PBEsol predicts that a hafnium-on-zirconium substitution (Hf$_{\mathrm{Zr}}$) in ZrNiGa (P$\bar{6}$2m) (substituted fraction x = 1/9) has a DOS near E$_F$ (about ±0.4 eV) of 0.492 states/eV per atom.